K2ZnCdSTe2 (Cm, #8) by evGW@r2SCAN -> calculated band gap 3.25 eV
Si3Ge7 (R3m) by AM05 -> volume 22.2 Å^3/atom
KTaN2 (I-42d) by PET-MAD-S 1.6 (machine-learned potential) -> lowest zone-center optical phonon frequency (negative if imaginary) 76.13 cm^-1
MgPd5 (Cmmm, #65) by EAM (force field) -> volume 15.6 Å^3/atom